According to MACE-MPA-0 (machine-learned potential), V2Mn3CoSi2 (space group #160) has an average volume per atom of 11 Å³ per atom. According to GGA-PBEsol, LiIn2BiSe2 (space group #119) has an elastic stiffness constant C33 of 31.55 GPa, an elastic stiffness constant C44 of 17.58 GPa, a Hill-averaged Poisson ratio of 0.321, a longitudinal wave speed cL in a polycrystal of 2.963 km s⁻¹, a S-wave velocity of the polycrystalline material of 1.523 km s⁻¹ and a θD from elastic constants of 164.5 K. At the optPBE-vdW level, Cu2MnSiS3Se (space group Cm) (at 2.5 GPa) shows a magnetic moment of 0.6 Bohr magnetons per atom. At the rSCAN level, Cu2AuIn (space group #123) (remark: doubtful: it includes the strain energy of another functional's geometry) shows an E_form of -0.1 eV/atom. According to HSE, Cr3N2 (space group R-3c) has an average volume per atom of 9 Å³ per atom. According to HSE, Ba2ScBiO6 (space group R-3) (on the lattice of Pb2ScBiO6) has an avg. NN distance rNN of 2.217 Å and a mean bond length between the Ba site and its 6 nearest neighbours of 2.875 Å. At the LDA level, K2BaIrO4 (space group #119) (biaxially strained by +2% in the (001) plane) shows a magnetic moment of 0.0 Bohr magnetons per atom. At the r²SCAN level, MgZn3S2TeSe (space group #6) shows a harmonic average of the effective mass of holes over crystal directions of 0.364 m_0.